formula	space group	case	method	remark	average electron effective mass [m0]
Sn6Pb2Se7S	Cm	-1% biaxial strain in the (010) plane	rev-vdW-DF2	-	0.20
InTlF6 (indium thallium fluoride)	P-3	-	r2SCAN	doubtful: it relaxed to a cell whose proportions differ from the given one's by over 8%	0.66
tetragonal perovskite SnSrO3	-	+3% biaxial strain in the (001) plane, other dimensions held	r2SCAN	-	0.28
C14H8S2	P21/c	at 8 GPa	r²SCAN+D3(BJ)	-	1.11
BeHgSnSe4 (beryllium mercury tin selenide)	I-4	-	PBEsol	-	0.09
CO	Pnma	at 1 GPa	BEEF-vdW	-	1.45
NaCaLuF6 (sodium calcium lutetium fluoride)	P3	-	PBEsol	-	0.52
C10H7Br2NO3S	P-1	-	rVV10	doubtful	7.79